Simulation summary

[LAK on r²SCAN geometries] InGaZnO₄ (amorphous, low density, 5.53 g/cm³), Zn atom (bonded to 4 O; 3.84 Å from the defect) at an O vacancy (charge +2; the missing O was bonded to 1 In and 3 Zn; nearest metals Zn at 2.1 Å, In at 2.2 Å, Zn at 2.7 Å, Zn at 2.8 Å and Ga at 3.3 Å) (remark: such values missed their lab check; a learned potential made the glass): ⁶⁷Zn quadrupole coupling constant (C_Q) = -16.2 MHz